Formula	Symmetry	Case	Functional	Result	lab value
CoAu2Cu	C2/m	at 6 GPa	PBEsol	distance from cobalt to the furthest atom in its first coordination sphere 2.775 Å; volume change -3.110 %	-
scandium aluminate	R$\bar{3}$, no. 148	-	SevenNet-0 (machine-learned potential)	c$_{44}$ 97.78 GPa; Hill-averaged Poisson ratio 0.294; longitudinal wave speed c$_L$ in a polycrystal 9.036 km/s; transverse elastic wave velocity in the polycrystal 4.880 km/s; Debye characteristic temperature from elastic data 745.7 K	ScAlO3 (Pnma): transverse speed of sound 4.86 km/s (polycrystal, bulk density 4.15 g/cm3); ScAlO3 (perovskite, Pnma): longitudinal speed of sound 10.08 km/s (isotropic aggregate value)